Simulation summary

Calculations on Mn replacing Si (Mn_Si) in Pt2Si (space group I4/mmm) (1 in 8) with PBEsol (remark: doubtful: the cell's symmetry or starting geometry may have kept it from a lower structure) yield a density of states within about 0.4 eV of the Fermi level of 0.369 states/eV per atom.

Calculations on TaPd9Ga2 (space group P4/mmm) with PBEsol yield a density of states within about 0.4 eV of the Fermi level of 0.491 states/eV per atom.

With PBEsol, we obtain for a neutral La monovacancy (V_La) in LaScAl2 (space group Fm-3m) (32-atom cell) a density of states within about 0.4 eV of the Fermi level of 0.646 states/eV per atom.

Calculations on VMo2NbS8 (space group Cm) with r2SCAN+D3(BJ) yield a density of states within about 0.4 eV of the Fermi level of 0.499 states/eV per atom.

With HSE06, we obtain for a neutral Ti monovacancy (V_Ti) (site 2 of 3) in Ti3Mo4RuN8 (space group Cm) (32-atom cell) a density of states within about 0.4 eV of the Fermi level of 0.241 states/eV per atom.

With HSE06, we obtain for neutral interstitial Mg (Mg_i) in Mg3TiTa3N8 (space group R-3m) (30-atom cell) a density of states within about 0.4 eV of the Fermi level of 0.191 states/eV per atom.

Calculations on a neutral Cu monovacancy (V_Cu) (site 2 of 2) in YCu6Ga6 (space group C2/m) (26-atom cell) with r2SCAN yield a density of states within about 0.4 eV of the Fermi level of 0.266 states/eV per atom.

With mBEEF, we obtain for a neutral Nb vacancy (next to 3 C and 3 N) in TaNb3C2N2 (space group P-6m2) (32-atom cell) a density of states within about 0.4 eV of the Fermi level of 0.316 states/eV per atom.

With r2SCAN+rVV10, we obtain for Au replacing Ni (Au_Ni) in TiNiAg (space group I4mm) (1 in 9) a density of states within about 0.4 eV of the Fermi level of 0.463 states/eV per atom.

With r2SCAN, we obtain for neutral Nb on the Al site (Nb_Al) in Nb8Al (space group Fmmm) (36-atom cell) a density of states within about 0.4 eV of the Fermi level of 1.086 states/eV per atom.

Calculations on Hf5Si4 (space group P6_3/mcm) with PBEsol yield a density of states within about 0.4 eV of the Fermi level of 0.443 states/eV per atom, a shear modulus (Hill average) of 98.84 GPa, a Young's modulus (Hill average) of 243.1 GPa, an elastic constant C11 of 291.7 GPa, an elastic constant C12 of 85.40 GPa and an elastic constant C13 of 78.86 GPa.

With r2SCAN, we obtain for Sr2Fe2OSe2F2 (space group I4/mmm) (remark: doubtful: the run may have ended in a false, metastable or unconverged electronic or spin state) a density of states within about 0.4 eV of the Fermi level of 0.222 states/eV per atom and a spin polarisation near the Fermi level of -92.80 %.